DFT results

1. Rb2PH2 (space group No. 44): r2SCAN computed electronic band gap 1.2 eV
2. MgPH2Br (space group No. 24): G0W0@r2SCAN, before the exciton computed G₀W₀ quasiparticle gap (excitonic effects neglected) 5.91 eV